First-principles data

orthorhombic Mn2Rh3Sn (Cmmm) / DFT-r2SCAN / formation energy: -0.5 eV per atom
monoclinic Ca6CuIn3 (P21/m) / DFT-r2SCAN / formation energy: -0.4 eV per atom